Computed values

We ran DFT-r2SCAN on orthorhombic Al4AuIrY2 (space group Amm2, no. 38) and found that its optical absorption per unit volume of a small spherical particle in water between 400 and 700 nm is 16 μm²/μm³ and its optical absorption per unit volume of a small spherical particle in water between 700 and 1350 nm is 5.3 μm²/μm³.
We ran DFT-r2SCAN on orthorhombic ZnV3 (space group Cmmm, no. 65) and found that its optical absorption per unit volume of a small spherical particle in water between 400 and 700 nm is 12 μm²/μm³ and its optical absorption per unit volume of a small spherical particle in water between 700 and 1350 nm is 4.8 μm²/μm³.
When monoclinic Bi2La4N2Se (space group C2/m, no. 12) is calculated with r²SCAN+rVV10, the optical absorption per unit volume of a small spherical particle in water between 400 and 700 nm is 6.9 μm²/μm³ and the optical absorption per unit volume of a small spherical particle in water between 700 and 1350 nm is 5.0 μm²/μm³.
We ran DFT-r2SCAN on tetragonal AlZn2CaSi (space group I-4m2, no. 119) and found that its optical absorption per unit volume of a small spherical particle in water between 400 and 700 nm is 9.7 μm²/μm³ and its optical absorption per unit volume of a small spherical particle in water between 700 and 1350 nm is 6.0 μm²/μm³.
We ran r²SCAN+rVV10 on triclinic AuIBr (space group P-1, no. 2) and found that its optical absorption per unit volume of a small spherical particle in water between 400 and 700 nm is 17 μm²/μm³ and its optical absorption per unit volume of a small spherical particle in water between 700 and 1350 nm is 9.2 μm²/μm³.
We ran DFT-r2SCAN on tetragonal Al2In2Sr (space group I4/mmm, no. 139) and found that its optical absorption per unit volume of a small spherical particle in water between 400 and 700 nm is 10 μm²/μm³ and its optical absorption per unit volume of a small spherical particle in water between 700 and 1350 nm is 4.5 μm²/μm³.
When cubic Mg7Ca (space group Fm-3m, no. 225) is calculated with DFT-r2SCAN, the optical absorption per unit volume of a small spherical particle in water between 400 and 700 nm is 13 μm²/μm³ and the optical absorption per unit volume of a small spherical particle in water between 700 and 1350 nm is 0.96 μm²/μm³.
We ran DFT-r2SCAN on cubic PtCo4Ti (space group F-43m, no. 216) and found that its optical absorption per unit volume of a small spherical particle in water between 400 and 700 nm is 13 μm²/μm³ and its optical absorption per unit volume of a small spherical particle in water between 700 and 1350 nm is 3.6 μm²/μm³.
When Ca3Ni6PdB2 (space group R-3m) is calculated with DFT-r2SCAN, the optical absorption per unit volume of a small spherical particle in water between 400 and 700 nm is 22 μm²/μm³ and the optical absorption per unit volume of a small spherical particle in water between 700 and 1350 nm is 5.2 μm²/μm³.
When cubic Zn4CrSc (space group F-43m, no. 216) is calculated with DFT-r2SCAN, the optical absorption per unit volume of a small spherical particle in water between 400 and 700 nm is 13 μm²/μm³ and the optical absorption per unit volume of a small spherical particle in water between 700 and 1350 nm is 3.2 μm²/μm³.
When orthorhombic GaCuZr (space group Imm2, no. 44) is calculated with DFT-r2SCAN, the optical absorption per unit volume of a small spherical particle in water between 400 and 700 nm is 16 μm²/μm³ and the optical absorption per unit volume of a small spherical particle in water between 700 and 1350 nm is 6.7 μm²/μm³.
When orthorhombic BiPd2 (space group Cmc2_1, no. 36) is calculated with DFT-r2SCAN, the optical absorption per unit volume of a small spherical particle in water between 400 and 700 nm is 19 μm²/μm³ and the optical absorption per unit volume of a small spherical particle in water between 700 and 1350 nm is 4.4 μm²/μm³.
When TiPtAu (space group P4/nmm) is calculated with DFT-r2SCAN, the optical absorption per unit volume of a small spherical particle in water between 400 and 700 nm is 7.8 μm²/μm³ and the optical absorption per unit volume of a small spherical particle in water between 700 and 1350 nm is 3.1 μm²/μm³.
When tetragonal ReCaN2 (space group P4/mmm, no. 123) is calculated with DFT-r2SCAN, the optical absorption per unit volume of a small spherical particle in water between 400 and 700 nm is 20 μm²/μm³ and the optical absorption per unit volume of a small spherical particle in water between 700 and 1350 nm is 8.1 μm²/μm³.
We ran DFT-r2SCAN on Nb2V4Si3C3 (space group C2/c) and found that its optical absorption per unit volume of a small spherical particle in water between 400 and 700 nm is 14 μm²/μm³ and its optical absorption per unit volume of a small spherical particle in water between 700 and 1350 nm is 5.3 μm²/μm³.
We ran DFT-r2SCAN on rhombohedral Sn4AgRh2 (space group R-3m, no. 166) and found that its optical absorption per unit volume of a small spherical particle in water between 400 and 700 nm is 17 μm²/μm³ and its optical absorption per unit volume of a small spherical particle in water between 700 and 1350 nm is 5.5 μm²/μm³.
When Y2Pt4AgGe3 (space group P-4m2) is calculated with DFT-r2SCAN, the optical absorption per unit volume of a small spherical particle in water between 400 and 700 nm is 20 μm²/μm³ and the optical absorption per unit volume of a small spherical particle in water between 700 and 1350 nm is 6.9 μm²/μm³.
We ran DFT-r2SCAN on Ni6GeAs (space group P4/mmm) and found that its optical absorption per unit volume of a small spherical particle in water between 400 and 700 nm is 18 μm²/μm³ and its optical absorption per unit volume of a small spherical particle in water between 700 and 1350 nm is 2.2 μm²/μm³.
When tetragonal Ir2BaB2 (space group I4/mmm, no. 139) is calculated with DFT-r2SCAN, the optical absorption per unit volume of a small spherical particle in water between 400 and 700 nm is 14 μm²/μm³ and the optical absorption per unit volume of a small spherical particle in water between 700 and 1350 nm is 8.3 μm²/μm³.
When CaLa5Pt6 (space group Immm) is calculated with DFT-r2SCAN, the optical absorption per unit volume of a small spherical particle in water between 400 and 700 nm is 16 μm²/μm³ and the optical absorption per unit volume of a small spherical particle in water between 700 and 1350 nm is 10 μm²/μm³.
When MgRh2In (space group P4/mmm) is calculated with DFT-r2SCAN, the optical absorption per unit volume of a small spherical particle in water between 400 and 700 nm is 20 μm²/μm³ and the optical absorption per unit volume of a small spherical particle in water between 700 and 1350 nm is 7.0 μm²/μm³.
When rhombohedral LaSr2N2 (space group R-3m, no. 166) is calculated with r²SCAN+rVV10, the optical absorption per unit volume of a small spherical particle in water between 400 and 700 nm is 13 μm²/μm³ and the optical absorption per unit volume of a small spherical particle in water between 700 and 1350 nm is 4.4 μm²/μm³.
We ran DFT-r2SCAN on hexagonal PtMgPr (space group P-62m, no. 189) and found that its optical absorption per unit volume of a small spherical particle in water between 400 and 700 nm is 23 μm²/μm³ and its optical absorption per unit volume of a small spherical particle in water between 700 and 1350 nm is 6.2 μm²/μm³.
We ran DFT-r2SCAN on hexagonal Al3Ga2Ba5Ge (space group P-6m2, no. 187) and found that its optical absorption per unit volume of a small spherical particle in water between 400 and 700 nm is 14 μm²/μm³ and its optical absorption per unit volume of a small spherical particle in water between 700 and 1350 nm is 4.4 μm²/μm³.